With r2SCAN meta-GGA, we obtain for monoclinic Ac2PdSiO6 (#14) a density of 7.65 g/cm³ and a cohesive energy of 6.25 eV/atom.
With r2SCAN+U, we obtain for NiTeO4 (Pnc2) a density of 6.39 g/cm³ and an energy above competing phases of 25 meV/atom.
Calculations on hexagonal TlFeO3 (#194) with r2SCAN+rVV10 yield a density of 8.26 g/cm³, an energy above competing phases of 29 meV/atom and a cohesive energy of 4.43 eV/atom.
Calculations on Pd3S (Cmcm) with r2SCAN meta-GGA yield a density of 9.24 g/cm³, an energy above competing phases of -5 meV/atom, a cohesive energy of 4.08 eV/atom and a states at Fermi level of 0.25 per eV per atom. Experimentally, Pd3S (orthorhombic high-temperature phase, Ama2) has a density of 9.57 g/cm³ (quenched, X-ray).
Calculations on monoclinic Cu2MoO5 (#14) with r2SCAN+U yield a density of 4.68 g/cm³ and an energy above competing phases of 35 meV/atom.
With r2SCAN meta-GGA, we obtain for triclinic ZnAuF3 (#2) a density of 8.05 g/cm³, an energy above competing phases of 51 meV/atom, a cohesive energy of 3.33 eV/atom and a states at Fermi level of 0.05 per eV per atom.
Calculations on orthorhombic PtGeO3 (#62) with r2SCAN meta-GGA yield a density of 8.95 g/cm³, an energy above competing phases of 249 meV/atom and a cohesive energy of 4.66 eV/atom.
Calculations on monoclinic Ba2NiAs2 (#12) with r2SCAN meta-GGA yield a density of 5.47 g/cm³, an energy above competing phases of 106 meV/atom, a cohesive energy of 3.86 eV/atom and a states at Fermi level of 0.27 per eV per atom.
Calculations on VO2 (Pca21) with r2SCAN+U yield a density of 4.69 g/cm³ and an energy above competing phases of -15 meV/atom. Experiment gives VO2 (P21/c) a density of 4.65 g/cm³ (specific gravity).
Calculations on Mn2SnGe (P21) with r2SCAN meta-GGA yield a density of 7.40 g/cm³, an energy above competing phases of 165 meV/atom, a cohesive energy of 3.37 eV/atom and a states at Fermi level of 0.52 per eV per atom.
Calculations on tetragonal CaMgO2 (#129) with r2SCAN meta-GGA yield a density of 3.40 g/cm³, an energy above competing phases of 88 meV/atom and a cohesive energy of 5.38 eV/atom.
With r2SCAN meta-GGA, we obtain for tetragonal La2CuMnPO2Te (#129) a density of 6.29 g/cm³, an energy above competing phases of 51 meV/atom and a cohesive energy of 5.44 eV/atom.
Calculations on monoclinic Zr3O5(O2) (#14) with r2SCAN+rVV10 yield a density of 5.71 g/cm³, an energy above competing phases of 115 meV/atom and a cohesive energy of 7.10 eV/atom.
Calculations on orthorhombic VMnB (#63) with r2SCAN meta-GGA yield a density of 6.14 g/cm³, an energy above competing phases of 81 meV/atom, a cohesive energy of 5.23 eV/atom and a states at Fermi level of 0.55 per eV per atom.
Calculations on rhombohedral Y2In3N5 (#160) with r2SCAN meta-GGA yield a density of 6.37 g/cm³, an energy above competing phases of 81 meV/atom and a cohesive energy of 4.70 eV/atom.
Calculations on tetragonal Cs4TiO4 (#114) with r2SCAN+U yield a density of 4.61 g/cm³.